First-principles data

At the r2SCAN meta-GGA level, LiBeP (space group P4/nmm) (temperature: 300) shows a lattice contribution to the thermal conductivity at room temperature, maximized over direction (Boltzmann equation, r2SCAN functional) of 11.06 W/(m K), a κ_lat along the lowest-conductivity axis (T = 300 K, r²SCAN) of 5.17 W/(m K), a κph anisotropy (most conductive over least conductive direction) at room temperature in r2SCAN of 2.1, a r2SCAN-BTE orientationally averaged lattice thermal conductivity at room temperature in the isotopically pure limit of 9.23 W/(m K), a mean fractional phonon linewidth at room temperature from r²SCAN Boltzmann transport calculations of 2.0 % and a thermal-conductivity-weighted median phonon mean free path at room temperature from r2SCAN BTE calculations of 13.4 nm. At the HSE06 hybrid DFT level, NaMo2SbO8 (space group #5) shows a calculated band gap of 3.42 eV.